Computed values

At the r²SCAN+rVV10//rev-vdW-DF2 level, cyclo[C(CH(CH2)(CH3))CHCHC(CH3)CHCH](ads) → cyclo[C(C(CH2)(CH3))CHCHC(CH3)CHCH](ads) + H(ads) on Ru(10-15) (remark: not checked against measurements) shows a reaction energy at infinite separation of the adsorbed species of -0.75 eV. According to one-shot HSE06 on r²SCAN+rVV10 orbitals and geometries, a free-standing (011) film of 8 cation layers cut from polar orthorhombic (Pca21) Hf0.5Zr0.5O2 (polar axis c, Hf and Zr in alternate planes, with 3 HF taken up on each face per 37 Å² cell) (remark: this method missed its lab check; sensitive to the arrangement of H; the k-mesh can miss a band edge) has an E_vac − E_VBM(bulk) at the positive polar surface of 7.61 eV and an ionisation potential from the bulk valence band maximum at the negatively polarised face of 9.20 eV. According to PBEsol on HSE06 geometries, a Ga vacancy complexed with O replacing N (VGa–ON) in GaN (gallium(III) nitride) (charge 0, spin 1, about Cs symmetry, nucleus: Ga with 4 N at 1.92 to 1.95 Å, 1.92 Å from the atom with the most spin, mean of 2 alike, the higher in isotropic coupling's size of 2 such) (remark: the ground state is unsure) has a ⁶⁹Ga quadrupole coupling constant of 10.5 MHz and a site spin magnetisation (Voronoi-cell integration) of -0.002 electrons. According to LC-ωPBE-D3(BJ)/SMD//B3LYP-D4, the aqueous cleavage of the Si-O bond of Si(OH)2F-OSiH3 (a cluster model of SiO2) by H2SO4 (3 further explicit waters, etchant at 1 mol/L, its parts already together, associative path) (remark: this method missed its lab check; the change with temperature is unreliable) has a log10 of the pseudo-first-order Eyring rate constant per bond in s⁻¹ at 80 °C and 1 mol/L preassociated etchant of 0.5 and a log10 of the pseudo-first-order Eyring rate constant per bond in s⁻¹ at 160 °C and 1 mol/L preassociated etchant of 0.9.